formula & case & method & remark & result \\
\hline
amorphous phase of In-Ga-Zn-O with 3:2:1 cation stoichiometry & O atom (bonded to 2 Ga and 2 Zn; 3.21 Å from the defect) at an O vacancy (charge 0; the missing O was bonded to 3 In and 1 Zn; nearest metals In at 1.9 Å, Zn at 1.9 Å, In at 2.1 Å, In at 3.2 Å and Zn at 3.5 Å) & r2SCAN meta-GGA & not checked against measurements; a learned potential made the glass; it may ionize in a larger cell; with the core hole its sign may differ & O 1s binding energy shift in the initial-state approximation, relative to the O mean in the pristine film 0.19 eV; change in the atom's initial-state O 1s binding energy on introducing the defect 0.07 eV \\
β-Si3N4(0001) with 6.0 NH2 and 6.0 NH per nm² & band of the symmetric C-H stretch of CH3 bonded to C (6 modes per cell) at the reacting site after the step N-H* + Mo(NtBu)2(NMe2)2 → N-Mo(NtBu)2(NMe2)* + HNMe2, 1.5 nm² cell & r²SCAN+rVV10 & such values missed their lab check in r2SCAN+rVV10; the product may have lower forms & intensity-weighted mean harmonic frequency 3010 cm^-1; anharmonic wavenumber estimated from a Morse potential 2882 cm^-1; harmonic wavenumber after deuteration (H → D) 2161 cm^-1 \\
bare AlN(10-10) surface & ordered monolayer of the sulfonic acid C18H38O3S (R-SO3H → RSO3* + H*, R = octadecyl, H* on a surface anion), areal density 2.59 nm⁻², 2-molecule supercell & rev-vdW-DF2 & this kind of calculation missed its lab check & monolayer thickness d between the uppermost atoms of the uncoated substrate and of the molecules, neglecting H 13.9 Å \\
amorphous phase of In-Ga-Zn-O with 2:1:2 cation stoichiometry & In atom (bonded to 5 O; 2.75 Å from the defect) at two interstitial H from a split H2 (charge 0; as one H on metal and a hydroxyl; the metals nearest to either H are Zn at 1.6 Å, In at 2.7 Å, In at 2.8 Å, Zn at 2.8 Å and In at 3.1 Å) & LAK on r²SCAN geometries & such values missed their lab check, which had only other elements; a learned potential made the glass & ¹¹⁵In quadrupolar coupling constant C_Q 79 MHz \\
Pt(MeCp)Me3 adsorbed on bare Si(100), with buckled dimers (p(2×2)) & coverage 0.85 per nm², intact & r²SCAN+rVV10 & this method missed its lab check; partly dissociated, with a bond stretched by over 18%; at best metastable, as a reacted form is lower in r2SCAN+rVV10 & adsorbate binding energy Eb (more negative = stronger binding) -2.90 eV \\
SiH₂CH₃(ads) on (Ni,Si)-terminated NiSi(111) with PF₃(ads) already present at 2.6 nm⁻² & cell cross-section 1.16 nm^2 & RPBE//rev-vdW-DF2 & the same calculation in rev-vdW-DF2 missed its lab check on clean surfaces; the layer rearranges into a higher form than its reference, and a lower one may exist & formation energy relative to CH₄(g), SiH₄(g) and H₂(g) 0.36 eV; change in E_ads with respect to the pristine surface (positive = less strongly bound) 0.51 eV \\
HF-induced splitting of Ge(SiH₃)(OH)₂-SiH₃ (SiGe model cluster) at its Ge–Si bond under aqueous conditions & 4 more waters included explicitly, 1 mol dm⁻³ etchant, proceeds directly with no adduct & ωB97M-V/SMD//B3LYP-D4 & this method missed its lab check & electronic energy ΔE of the prereaction complex referenced to the free reactants -47.0 kJ/mol; electronic energy of transition state 1 (Ge–Si → Ge–F exchange) vs. separated reactants 83.4 kJ/mol; electronic energy change from the separated reactants to the intermediate in which the bond is broken and the central atom bears a new group 80.2 kJ/mol; electronic energy of TS2 (2 H transfers) relative to the separated reactants 96.2 kJ/mol; relative electronic energy of the product complex (separated reactants set to zero) -75.7 kJ/mol \\
second saddle point on the aqueous H₂O₂ oxidation pathway of the Cd-S bond of Cd(OH)(H₂O)₂-SH, a cluster model of CdS & 3 further explicit waters, etchant at 1 mol/L, multistep oxidation; at this point: S-O forms, Cd-S breaks, O-O breaks and H transfer & B3LYP-D4/C-PCM & - & Cd–S distance to the leaving group 2.598 Å; magnitude of the imaginary wavenumber 444 cm^-1 \\